{"compound": "near-interfacial In_i defect in an a-HfO2/a-In3GaZn2O8 stack", "system": "d = 0.5 Å into a-HfO2 (interface 1), coordination 5 O for charge +3 and 5 O + 1 Zn for charge +1", "method": "DFT-HSE06", "remark": "one site in one model; the defect moves or rebonds away from this site", "net spin moment (charge state +2) [μB]": 1, "length of the In atom's shortest bond, to O (charge state +2) [Å]": 2.035, "intrinsic atomic orbital (IAO) charge of the In atom (charge state +2) [e]": 0.96, "largest Hirshfeld spin of one atom, on Zn (charge state +2) [μB]": 0.22}